Calculated properties

HSE06 gives NiTeO4 (space group P21/c) an atomic volume of 10.9 A^3/atom.
r2SCAN predicts that Ta$_{2}$S$_{3}$ (space group P2$_{1}$/m, no. 11) has an atomic volume of 17.8 A^3/atom.